Computed values

r2SCAN run on trigonal Zn4Ta2N (P3) finished: heat of formation = -0.37 eV per atom
r²SCAN+rVV10 run on monoclinic TaTe2 (C2/m), treated as non-magnetic finished: heat of formation = -0.41 eV per atom